First-principles data

Crystal  Case  Method  Ground-state q$_{Bader}$(P) [e]  P Bader charge variation ΔQ with respect to the perfect lattice [e]
ZB InP  S$_{P}$–Cd$_{In}$ pair, charge 0, atom: P with 1 Cd at 2.52 Å and 3 In at 2.53 to 2.54 Å, 2.5 Å from the defect  DFT (r2SCAN)  -0.81  0.01